Simulation summary

H-covered AlN(000-1) surface, neutral As atom on N's site, H on three of every four top atoms, 1.00 nm² cell by rev-vdW-DF2//r²SCAN+rVV10 (remark: r2SCAN+rVV10 missed its lab check; includes a rearrangement of the surface) => segregation energy from the fifth atomic layer to the top atomic layer (a covered site) (negative if favourable) -1.52 eV, segregation energy from the fifth atomic layer to the top atomic layer (a threefold site) (negative if favourable) -2.99 eV, ΔE_seg from layer 5 to layer 3 (negative = favourable) -0.19 eV